Computed values

DD-RSH-CAM run on FrRb2Br3 (P-3m1) finished: calculated largest spacing between adjacent energy levels near the Fermi level = 7.346 eV, calculated highest occupied to lowest unoccupied eigenvalue gap = 7.346 eV
PBEsol run on monoclinic FePd₃Au (001) (C2/c, monoclinic), 9.0 Å film finished: average nearest-neighbor distance = 2.655 Å, film thickness measured between the outermost atomic centers = 6.943 Å, shortest interatomic distance = 2.584 Å
r2SCAN run on monoclinic Ti₂PdNiSi₄ (Pm, monoclinic), Zr substituting for Ti (7-fold site), 1 in 8 finished: ΔE_sub = -0.34 eV
PET-OMat-S (machine-learned potential) run on La6Co2Pd (P-31m), (11-20) surface, 13.9 Å film finished: surface formation energy = 0.65 J/m^2
PBEsol run on cubic Rb₂NaCrCl₆ (Fm-3m, cubic), Ti substituting for Cr, 1 in 4 finished: total spin moment per cell = 10 Bohr magnetons, largest on-site spin moment = 2.859 Bohr magnetons
r2SCAN run on Zr2AuZn (I4/mmm) finished: DOS within ~0.4 eV of EF = 0.930 states/eV per atom
HSE06 run on monoclinic Ag₂In₅Sn (010) (Cm, monoclinic), 6.4 Å film (remark: doubtful) finished: work function Φ = 4.11 eV
SevenNet-0+D3(BJ) (machine-learned potential) run on trigonal Cd₃S₂Te (P3m1, trigonal), neutral Cd antisite on the Te site, 24-atom cell, from the pure elements finished: energy of formation = 1.58 eV
r2SCAN+rVV10 run on monoclinic Ga₂Si₂O₇ (C2/m, monoclinic), In substituting for Ga, 1 in 8 finished: calculated largest spacing between adjacent energy levels near the Fermi level = 4.316 eV, calculated highest occupied to lowest unoccupied eigenvalue gap = 4.316 eV
HSE06 run on tetragonal La₄Ag₃Sn (100) (I4/mmm, tetragonal), 10.8 Å film finished: DOS within ~0.2 eV of EF = 0.762 states/eV per atom
SevenNet-l3i5 (machine-learned potential) run on triclinic ordered HfPtSe₁.₅Te₂.₅ (P1, triclinic), Fe substituting for Pt (site 2 of 2), 1 in 4 (remark: doubtful: it includes the strain energy of another functional's geometry) finished: ΔE_sub = 0.64 eV
MVS run on monoclinic HfVS₂Se₂ (C2/m, monoclinic) finished: DOS within ~0.2 eV of EF = 0.469 states/eV per atom, spin polarization P close to the Fermi level = 90.46 %, largest on-site spin moment = 1.292 Bohr magnetons